{"formula": "WSi2", "sg": "No. 139", "case": "vacancy-assisted magnesium migration, substituting for Si, as a complex with a vacant Si site", "xc": "RPBE on r²SCAN geometries", "remark": "not checked against measurements; may not be converged with the cell's size", "impurity–vacancy binding energy (positive if attractive) [eV]": -0.10}
{"formula": "Al2Cu", "sg": "No. 140", "case": "vacancy-assisted zirconium migration, substituting for Al, as a complex with a vacant Al site", "xc": "PBEsol on r²SCAN geometries", "remark": "not checked against measurements", "impurity–vacancy binding energy (positive if attractive) [eV]": 1.29}
{"formula": "NbN", "sg": "No. 187", "case": "vacancy-assisted aluminum migration, substituting for Nb, as a complex with a vacant Nb site", "xc": "PBEsol on r²SCAN geometries", "remark": "not checked against measurements", "impurity–vacancy binding energy (positive if attractive) [eV]": 0.44}
{"formula": "TiSi2", "sg": "No. 70", "case": "vacancy-assisted ruthenium migration, on the Ti sublattice, in a pair with one Ti vacancy, cell setting with a < b < c", "xc": "PBEsol on r²SCAN geometries", "remark": "not checked against measurements", "impurity–vacancy binding energy (positive if attractive) [eV]": 0.37}
{"formula": "RuAl", "sg": "Pm-3m", "case": "Mn migration by the vacancy mechanism, on Al's site, paired with a vacancy of Al", "xc": "PBEsol on r²SCAN geometries", "remark": "not checked against measurements; the vacancy wasn't relaxed in its final electronic state", "impurity–vacancy binding energy (positive if attractive) [eV]": -0.05}
{"formula": "W2N", "sg": "No. 141", "case": "vacancy-assisted titanium migration, substituting for W, as a complex with a vacant W site", "xc": "optB86b-vdW on r²SCAN geometries", "remark": "not checked against measurements; may be off by 1 eV or more, as the host rearranges round the W vacancy; the host's order may not be its lowest", "impurity–vacancy binding energy (positive if attractive) [eV]": 1.31}
{"formula": "Nb2N", "sg": "No. 162", "case": "vacancy-assisted silver migration, substituting for Nb, as a complex with a vacant Nb site", "xc": "PBEsol on r²SCAN geometries", "remark": "not checked against measurements", "impurity–vacancy binding energy (positive if attractive) [eV]": 0.33}
{"formula": "Ta2N", "sg": "No. 162", "case": "vacancy-assisted aluminum migration, substituting for Ta, as a complex with a vacant Ta site", "xc": "optB86b-vdW on r²SCAN geometries", "remark": "not checked against measurements", "impurity–vacancy binding energy (positive if attractive) [eV]": 0.11}